At the PBEsol level, a film, in (0001) orientation, of In₃Ag₂ (~12 Å thick, outermost In replaced by Sn) shows an average nearest-neighbor distance ⟨dNN⟩ of 2.833 Å, a thickness between the outermost atoms of 9.984 Å and a nearest-neighbour separation between a substitutional atom and the host film of 2.955 Å.

At the vdW-DF2 level, a Pb atom occupying an Al lattice site in AlInCdO₄ (R3m) (1-in-4 replacement) (remark: doubtful: it includes the strain energy of another functional's geometry) shows an energy of substitution of 6.16 eV.

According to PET-OMat-S+D3(BJ) (machine-learned potential), ScCd₂CuS₄ (I4̄2m) has a single-crystal elastic constant C44 of 18.99 GPa, a max. Γ phonon freq. (computed cell) of 347.7 cm⁻¹, a Poisson's ratio νH in the Hill approximation of 0.409, a polycrystalline P-wave velocity of 4.486 km s⁻¹, an aggregate shear-wave velocity VS of 1.757 km s⁻¹ and a ΘD (elastic) of 209.5 K.

According to HSEsol, a neutral Se vacancy (site 2 of 2) in Mo₂SSe₂Te (P3m1) (24-atom simulation cell) has a calculated widest DOS gap near the Fermi level EF of 0.415 eV and a calculated E_gap (HOMO-LUMO) of 0.415 eV.